With CCSD(T)//ωB97X-D3(BJ), we obtain for gas-phase dissociative attachment (e + CoCl(OH) → OH⁻ + CoCl) (remark: not checked against measurements; spin-contaminated) a thermochemical threshold at 0 K of 2.63 eV.
With r2SCAN+rVV10, we obtain for substitutional N_O defect at the (100) 180° domain wall of Pca2_1 Hf0.5Zr0.5O2 (with the tetragonal pattern kept and the polar layers in register, cations ordered in planes that alternate along c, charge -1, defect at (0.25, 0.75, 0.25) of the non-polar parent's cell, 3-fold O site, one defect per 51 Å² of wall) a shortest bond length of N at its most favourable position at the domain wall of 2.00 Å, a Bader atomic charge of N in the minimum-energy configuration at the domain wall of -1.66 e, a minimum N bond length in the lower-energy domain of 2.00 Å and a Bader charge on N in the energetically favoured domain of -1.66 e.
Calculations on an In atom (bonded to 6 O; 3.36 Å from the defect) at interstitial H (charge +1; as a hydroxyl; nearest metals Zn at 2.5 Å, Zn at 2.5 Å, Zn at 2.6 Å, Zn at 2.6 Å and Zn at 2.6 Å) in non-crystalline In-Zn oxide of metal composition In:Zn = 1:3 with LAK on r2SCAN geometries (remark: such values missed their lab check, which had only other elements; a learned potential made the glass; includes a lasting rearrangement of the glass) yield a C_Q(¹¹⁵In) of -178 MHz.
With r²SCAN, we obtain for calcium- and hafnium-codoped wurtzite AlN, with 4.17% and 4.17% of cation sites occupied, respectively (stress-free, one quasi-random Al44Ca2Hf2N48 cell) a stiffened longitudinal acoustic velocity along c of 9.88 km/s.
With r2SCAN molecular dynamics, we obtain for one impact of a neutral 14.3 eV Xe atom on pristine Pt(111) (incident at 45° from the normal, on a line that passes 1.34 Å from Pt at the top and 1.03 Å from Pt at the top, slab at 0 K, depths below the host's highest atom, negative above it) (remark: one trajectory, not a mean) a projectile depth position (t = 89.4 fs) of -1.65 Å, a projectile depth position (t = 97 fs) of -1.55 Å, a projectile depth position (t = 131.4 fs) of -1.72 Å, a projectile depth position (t = 173.1 fs) of -2.54 Å, a projectile depth position (t = 213 fs) of -3.45 Å and a projectile depth position (t = 253.1 fs) of -4.36 Å.
With r²SCAN, we obtain for an O atom (neighbours Zn at 1.90 Å (which has 3 O), Ga at 2.02 Å (5 O), Ga at 2.13 Å (5 O), In at 2.19 Å (6 O); 3.63 Å from the defect) at interstitial H (charge -1; as H on metal; nearest metals Ga at 1.6 Å, Ga at 2.4 Å, Zn at 2.4 Å, Ga at 2.8 Å and Zn at 2.9 Å) in a-In–Ga–Zn–O with cation ratio In:Ga:Zn = 1:3:2 (remark: not checked against measurements; a learned potential made the glass; usually not the lowest form at this charge; includes a lasting rearrangement of the glass; without the cell's charged background, about 0.2 eV higher per unit of positive charge; with the core hole its sign may differ) a ΔEB(O 1s, initial state) with respect to the pristine-film O average of 0.24 eV and a ΔEB(O 1s, initial state) with respect to the same site in the defect-free cell of 0.88 eV.
Calculations on the band of the symmetric C-H stretch of CH3 bonded to Si (3 modes per cell) at the reacting site after the step O-H* + SiMe3(OEt) → O-SiMe3* + EtOH on amorphous SiO2 with 4.1 OH/nm² (1.5 nm² cell) with GGA-PBEsol (remark: not checked against measurements; one small patch, and a learned potential made the glass; the product may have lower forms) yield an IR band intensity per simulation cell (electric field along the surface normal) of 2.0 km/mol.
With r2SCAN+rVV10//rev-vdW-DF2, we obtain for the reaction SiCl3CH3* → CH3* + SiCl3* on Si-terminated IrSi(011) (axes b < a < c) (remark: not checked against measurements) a reaction energy for separately adsorbed reactants and products of -1.53 eV.
Calculations on the aqueous conversion of [TeO2(OH)4]²⁻ (octahedral, singlet) to [TeO3(OH)2]²⁻ (trigonal bipyramidal, singlet) (balanced by liquid water) with LC-ωPBE-D3(BJ)/SMD//B3LYP-D4 with no outer waters (remark: not checked against measurements) yield a standard-state Gibbs free energy change (25 °C) of 3.4 kJ/mol.
With r²SCAN, we obtain for an In atom (bonded to 6 O at 2.13 to 2.26 Å) in a-In–Ga–Zn–O with cation ratio In:Ga:Zn = 10:1:1 (defect-free, quenched sample 1) (remark: such values missed their lab check, which had only other elements; a learned potential made the glass) a C_Q(¹¹⁵In) of 139 MHz and an electric field gradient asymmetry parameter of 0.40.
With GGA-PBEsol, we obtain for Si substituting for Co at the coincidence interface of Si-terminated CoSi2(111) with Ru(0001) (one antisite atom per 0.86 nm², matched at 7:13 surface cells, rotated by 5.2°, Ru strained by 2% and 2%) (remark: not checked against measurements; an idealized interface, with no sites tried inside the Ru) an impurity segregation energy at the most favourable site with respect to a substitutional lattice site in bulk CoSi2 (negative = exothermic) of -1.15 eV.
Calculations on the gas-phase reaction SiH2(thf) → SiH2 + THF (thf: tetrahydrofuran) with PBE0-D3(BJ) (remark: not checked against measurements) yield a DH_298 (bond dissociation enthalpy) of 100.0 kJ/mol and a reaction entropy change at 298 K, 1 bar of 147 J/(mol K).
Calculations on interstitial H in monoclinic HfO2 (P21/c) (charge 0, spin 1/2, about C1 symmetry, nucleus: O with 4 Hf at 2.12 to 2.25 Å and 1 H at 2.20 Å, 2.2 Å from the atom with the most spin) with PBEsol on HSE06 geometries (remark: this charge is never the stable one) yield an isotropic part of the ¹⁷O hyperfine tensor of -27.2 MHz, an electron–nuclear dipolar coupling constant T for ¹⁷O (A∥ = A_iso + 2T) of -8.24 MHz, a CQ(¹⁷O) of -0.66 MHz and a Voronoi spin population of the atom of 0.052 electrons.
With r2SCAN + a Boltzmann size-effect model, we obtain for α-molybdenum disilicide ((110) top surface, current along [1-11], single crystal with fully diffuse surfaces) (remark: not checked against measurements; its bulk resistivity comes from a calculation that missed its lab check) a ρ_film (5 nm, 295 K) of 38.3 μΩ·cm, a ρ_film (10 nm, 295 K) of 27.5 μΩ·cm and a ρ_film (20 nm, 295 K) of 21.1 μΩ·cm.
With r2SCAN+rVV10, we obtain for the reaction H* + H* → H2(g) (recombinative desorption) at the two atoms of one dimer (Ge-H and Sn-H) on Ge(001)-2x1:H (2.56 nm² cell) (remark: this method missed its lab check on barriers; a higher saddle may lie on the way; the surface rearranged as it relaxed) an activation energy of 1.81 eV and a backward barrier from the adsorbed products of 0.84 eV.
With r2SCAN+rVV10, we obtain for the reaction Si-O + HF → Si-F + H-O of one molecule with one Si-O bond in a-Si2N2O (at one 1.63 Å bond picked for a low transition state, with the attacked Si bonded to 3 O and 1 N, and the leaving O to 2 Si at an angle of 120° to the bond) (remark: a learned potential made the glass) a zero-point shift in the energy of the molecular precursor state at the bond (free gas and empty glass as reference) of 0.07 eV.
Calculations on the recoil ejection of Cu from the surface of pristine Cu(100) (kick along the outward normal to the Cu atom, which has 8 Cu-Cu bonds to the surface and is outermost, 1.01 nm² cell at 0 K, one trajectory after a recoil of 5.133 eV) with r2SCAN molecular dynamics (remark: may be off, as the trajectory didn't conserve energy well) yield a peak restoring force on Cu of 1.76 eV/Å, a Cu height change z − z0 at the peak restoring force of 1.19 Å, a polar angle of the outgoing velocity as the Cu comes free of 6 °, a kinetic energy of Cu parallel to the surface at the moment of escape of 0.01 eV, a slab KE as Cu clears the surface of 0.19 eV and a largest slab-atom displacement at the moment the ejected Cu comes clear of 0.22 Å.
With PBEsol on r2SCAN geometries, we obtain for glide by [001] on the (110) slip plane of tin dioxide (P42/mnm) (between atomic planes 0.75 Å apart) (remark: not checked against measurements) an unstable stacking fault energy γ_usf with relaxation only normal to the slip plane of 1997 mJ/m².
Calculations on an Cd adatom on suspended graphene with a V4 vacancy (a C atom plus its three nearest neighbours) with HSE06+rVV10 on r2SCAN+rVV10 geometries (remark: the same calculation in r2SCAN+rVV10 missed its lab check) yield an E_bind at the most favourable binding site, free-atom reference, positive when bound of 0.19 eV and an energy relative to an adatom on the pristine sheet at its deepest site of -0.01 eV.
Calculations on an undercoordinated Si atom with three C neighbours near the interface of 4H-SiC/SiO2 on the polar faces of the 4H-SiC (0.8 Å into the 4H-SiC from interface 1, the Si face, (0001), of 4H-SiC against SiO2, total charge 0, reaction: Si• + HF → Si-F + H) with HISS (remark: one path at one site in one model; the released atom ends up bonded, not free; more than one step, with one saddle converged; not checked against measurements) yield a transition-state energy, ETS, with the bare neutral dangling bond and HF in the gas phase as the energy zero of 1.09 eV.
Calculations on the reaction Ge2H6(g) → Ge2H5* + H* (dissociative adsorption; Ge2H5 goes to the Ge atom and H to the Si atom) at the two atoms of one dimer (bare Si and bare Ge) on clean (001) surface of silicon with 2×1 periodicity (2.36 nm² cell) with r2SCAN+rVV10 (remark: not checked against measurements) yield an adsorption energy prior to reaction, negative for binding of -0.77 eV and an E_rxn (product vs. separated reactants) of -2.47 eV.
Calculations on normal Hf-O bond near the interface of a-HfO2 on a-InGa3Zn2O8 (3.0 Å into the amorphous HfO2 from interface 1, total charge 0, reaction: Hf-O + H2 → Hf-H + H-O) with HISS (remark: one path at one site in one model; the reactants have a lower arrangement; not checked against measurements) yield a forward activation energy of 0.44 eV.
With HSE06 ΔSCF on r2SCAN geometries, we obtain for the O atom (of those within 4 Å) whose 1s level changes most at an O vacancy holding one H (charge -1; with two electrons trapped on metals) in non-crystalline Ga-Zn oxide of metal composition Ga:Zn = 1:5 (remark: not checked against measurements; a learned potential made the glass; some sites may ionize in a larger cell; most sites are probably less stable than at charge +1) a 1σ scatter in ΔEB(O 1s) over 6 sites of 0.41 eV.
Calculations on Ga(allyl)(g) → Ga(g) + allyl(g) with CCSD(T)//ωB97X-D3(BJ) (remark: not checked against measurements) yield an energy required to break the bond at T = 0 K of 2.27 eV.
Calculations on a zinc-on-gallium substitution in zinc-blende gallium antimonide (charge -1, no free-carrier scattering, 1e20 defects/cm³) with PBEsol (partly with r2SCAN force constants) + T-matrix and Boltzmann transport (remark: the same calculation in r2SCAN missed its lab check on dopants that give free carriers; the defect's scattering is probably a little low; the host's gap nearly or wholly closes in this functional) yield a mean phonon-defect scattering rate τ⁻¹ at 0.5 THz from the force-constant perturbation VK alone of 0.011 ns⁻¹, a mean phonon-defect scattering rate τ⁻¹ at 1 THz from the force-constant perturbation VK alone of 0.35 ns⁻¹, a mean phonon-defect scattering rate τ⁻¹ at 1.5 THz from the force-constant perturbation VK alone of 5.9 ns⁻¹, a mean phonon-defect scattering rate τ⁻¹ at 2 THz from the force-constant perturbation VK alone of 6.1 ns⁻¹ and a mean phonon-defect scattering rate τ⁻¹ at 3 THz from the force-constant perturbation VK alone of 0.45 ns⁻¹.
Calculations on the fcc iridium (001) junction containing 6.8 carbon atoms per square nanometre at the interface (listed from the bottom up, close-packed rows parallel) with r²SCAN (remark: an idealized interface) yield a Q_Bader/A of the C of -1.9 e/nm².
With RPBE//rev-vdW-DF2, we obtain for the reaction CCHCCH2O* → CCHCCHO* + H* on Ru(10-11) (remark: not checked against measurements) a reaction energy for separately adsorbed reactants and products of -0.45 eV.
With r2SCAN + a Boltzmann size-effect model, we obtain for Ni2LuSi2 (I4/mmm) ((001) top surface, current along [100], single crystal with fully diffuse surfaces) (remark: not checked against measurements; its bulk resistivity comes from a calculation that missed its lab check) a resistivity of a 5 nm wide square wire at 295 K of 47.2 μΩ·cm, a resistivity of a 10 nm wide square wire at 295 K of 33.6 μΩ·cm and a resistivity of a 20 nm wide square wire at 295 K of 26.8 μΩ·cm.
With r2SCAN on r2SCAN+rVV10 geometries, we obtain for a substrate-free TiO2 film (tetragonal rutile, P42/mnm) with (110) orientation and 4 layers of cations (at -2% biaxial strain, bare) (remark: not checked against measurements; these methods wrongly put other TiO2 phases below rutile) an energy relative to the bulk rutile (P42/mnm) phase without strain of 204.8 meV per cation and an energy of the equally strained crystal that it was cut from relative to the bulk rutile (P42/mnm) phase without strain of 60.1 meV per cation.
With r2SCAN on HSE06 geometries, we obtain for a cobalt interstitial defect in 4H-silicon carbide (4H polytype, charge 0, spin 1/2, about Cs symmetry, nucleus: C with 4 Si at 1.81 to 1.95 Å and 1 Co at 1.98 Å, 1.98 Å from the atom with the most spin) (remark: this charge is never the stable one; in a test radical the isotropic part was over 25% off the all-electron value) a ¹³C isotropic hyperfine parameter a_iso of -2.97 MHz and a ¹³C anisotropic hyperfine parameter b (A∥ = a + 2b) of 3.12 MHz.
With r2SCAN+rVV10, we obtain for the reaction butanal → C4H7O* + H* (as an enolate) on amorphous Al2O3 with 7.2 OH/nm² (1.11 nm² cell) (remark: one patch of a glass that a learned potential made; the slab has a lower form) a transition-state Bader charge of the reacting Al atom of 2.61 e, a transition-state Bader charge of the reacting C atom of -0.18 e and a transition-state Bader charge of the reacting H atom of 0.51 e.
With ωB97M-V//r2SCAN+rVV10, we obtain for the reaction Ga* + 3 F* + 2 SiCl4(g) → Ga vacancy + GaFCl2(g) + 2 SiFCl3(g) at a top Ga atom (originally bonded to 5 F) on amorphous GaF3 (1.39 nm² cell) (remark: r2SCAN+rVV10 missed its lab check on which materials etch; one site of one small amorphous model) an overall reaction energy per removed atom of 1.12 eV.